Within PBEsol, Ag2Li7 (#162) is found to have an average volume per atom of 17.0 Å³ per atom. Within HSE06, SrSiF6 (R-3) is found to have an electron band mass of 0.59 m₀. Within MACE-MPA-0 (machine-learned potential), Mn3V4 (#166) is found to have a GH of 87.69 GPa, an isotropic Young's modulus in the Voigt–Reuss–Hill (VRH) scheme of 230.4 GPa, a single-crystal elastic constant C11 of 303.0 GPa, a single-crystal elastic constant C12 of 144.7 GPa, a single-crystal elastic constant C13 of 161.0 GPa and a single-crystal elastic constant C33 of 316.6 GPa. C4H3F2N (#61) (at 1 GPa) was studied in DD-RSH-CAM, where its theoretical smallest direct gap equals 6.571 eV. Within PET-OMat-S (machine-learned potential), Zr4Si5Ge3 (Cm) is found to have an average volume per atom of 17.5 Å³ per atom. Within PET-OMAD-S+D3(BJ) (machine-learned potential), cubic copper(I) nitride (+0.8% biaxial strain in the (110) plane) is found to have a strain-induced change in total energy of 0.918 meV atom⁻¹ and a mean in-plane stress σ∥ (positive = tensile) of 1.396 GPa. ErPtSb (#131) was studied in rMS-RPBEl, where its net magnetic moment μ equals 0.92 μ_B/atom. MgO4Sn3 (#107) was studied in SevenNet-0+D3(BJ) (machine-learned potential), where its lowest Γ-point phonon frequency excluding acoustic modes (imaginary reported as negative) equals 15.07 cm⁻¹.